With DFT-PBE, we obtain for trigonal Al3SbAs2 (No. 156) an electron effective mass of 0.09 m₀.